DFT results

- Os-Ti-Al compound Os2TiAl (space group #225), (221) facet: r2SCAN work function 4.51 eV
- (10-11)-oriented hexagonal nickel nitride surface, no spin: r2SCAN work function 4.47 eV
- (111)-oriented beta-tungsten monoboride surface (space group #63): r2SCAN work function 4.78 eV
- (10-11)-oriented Sc3H2S2 surface (space group #166): r2SCAN work function 3.54 eV